Calculated properties

compound & symmetry & method & calculated E_gap [eV] & experimental value \\
\hline
hexagonal AuCrSe2 & P6_3/mmc & DFT-HSE06 & 1.21 & - \\
rhombohedral LiPt2O3 & R-3m & DFT-r2SCAN & 0.41 & - \\
orthorhombic Cs2P2S6 & Immm & HSEsol & 2.93 & - \\
rhombohedral MnGeTe3 & R-3 & DFT-r2SCAN & 0.00 & - \\
rhombohedral SrIF & R-3m & DFT-HSE06 & 4.13 & - \\
post-perovskite NaMgF3 & - & r²SCAN+rVV10 & 7.94 & - \\
K2AuBr4 & P2/m & DFT-HSE06 & 0.72 & - \\
KH2AsO4 & Fdd2 & DFT-HSE06 & 6.06 & - \\
Mg4TiGe3O12 & P1 & DFT-HSE06 & 5.06 & - \\
tetragonal BeSiO3 & P4_2/ncm & DFT-HSE06 & 7.09 & - \\
beta-AgGaO2 & - & DFT-r2SCAN & 0.72 & band gap 2.18 eV (β, cristobalite structure) \\
orthorhombic ZnSO4 & Pnma & evGW0 & 7.98 & - \\
Rb2PbCl6 & Fm-3m & DFT-HSE06 & 2.39 & - \\
trigonal LiCrO2 & P3m1 & r²SCAN+U & 3.48 & - \\
cubic NaFeAlH6 & F-43m & DFT-r2SCAN & 0.85 & - \\
B-Ta2O5 & C2/c & GW (G0W0@r²SCAN) & 5.00 & Ta2O5 (phase not stated): band gap 3.9 eV \\